Calculated properties

* amorphous Ga2O3, one Ne atom, at one cell's lowest site, centred 2.45 Å from the nearest atom of the undisturbed glass, closest contact Ne to O 2.57 Å: PBE0-D3(BJ) on r2SCAN+rVV10 geometries (remark: not checked against measurements; a learned potential made the glass) incorporation energy relative to the isolated gas species (negative if bound) 0.21 eV
* Ta2C (space group P-3m1), interstitial Zn: RPBE on r2SCAN geometries (remark: not checked against measurements) dissolution energy of Zn, referenced to bulk Zn 4.75 eV